First-principles data

Ca2Pd2In3 [C2/m] by r²SCAN -> plasma frequency 4.07 eV, rms Fermi velocity 6.37 ×10⁵ m/s, resistivity times mean free path 20.8 ×10⁻¹⁶ Ω m², lowest plasma frequency 3.36 eV, highest plasma frequency 4.68 eV, resistivity times mean free path along best axis 17.2 ×10⁻¹⁶ Ω m²
Zn2SeO3F2 [Pnma] by r²SCAN -> mean Bader charge (Zn) 1.47 e, mean Bader charge (Se) 2.12 e, mean Bader charge (O) -1.16 e, mean Bader charge (F) -0.79 e